At the DFT-r2SCAN level, TiPdP (space group P-62m) shows a mean Bader effective charge QB of Ti of 1.47 e, a mean Bader effective charge QB of Pd of -0.49 e and a mean Bader effective charge QB of P of -0.98 e.
According to DFT-r2SCAN, tetragonal Fe4Al3B2 (space group No. 123) has a bulk elastic modulus of 188 GPa.
According to DFT-r2SCAN, tetragonal Ti10CoSnSb4 (space group No. 97) has a DOS at EF with SOC of 0.73 per eV per atom.
At the r²SCAN+rVV10 level, orthorhombic SrAu2Bi4 (space group No. 65) (remark: metallic, and in good metals electrons carry most of the heat) shows a Pugh ratio (K/G) of 4.14, a longitudinal wave velocity of 2.51 km s⁻¹, a transverse sound velocity of 1.07 km s⁻¹, a vm of 1.21 km s⁻¹, a ΘD of 118 K and a lower limit of lattice thermal conductivity of 0.28 W m⁻¹ K⁻¹.